First-principles data

Crystal	Space group	System	Functional	Remark	Volume [Å³/atom]
TiZrCN	P4mm	-	DFT (PBEsol)	-	11.0
Ti2CoPd2Si4	P-3m1	-	DFT (r2SCAN)	-	15.4
W4CuAgGa2	Pm	-1.5% biaxial strain in the (001) plane	DFT (PBEsol)	-	15.0
Y4OTe5	C2/m	-	DFT (r2SCAN)	doubtful: it relaxed to a cell whose proportions differ from the given one's by over 8%	38.6